| crystal | system | theory | remark | result |
|---|---|---|---|---|
| Al-vacancy defect near the interface between Al2O3 and Al0.25Ga0.75N(0001) | 3.4 Å into Al0.25Ga0.75N from interface 1, Ga-face Al0.25Ga0.75N (0001) / Al2O3, 4-fold N coordination | TASK | one site in one model; a metastable level in HSE06; the defect moves or rebonds away from this site; the same calculation in HSE06 missed its lab check | (+3/+2) charge transition level above the VBM of Al0.25Ga0.75N 0.76 eV |
| Al_Si near the Si3N4/Al0.25Ga0.75N polar-face interfaces | 0.8 Å into the amorphous Si3N4 from interface 2, the N face, (000-1), of Al0.25Ga0.75N against Si3N4, at a site bonded to 4 N | TASK | one site in one model; one charge is only metastable; the glass itself may hold the carrier; the same calculation in HSE06 missed its lab check | (0/-1) charge transition level above the VBM of Al0.25Ga0.75N 0.57 eV |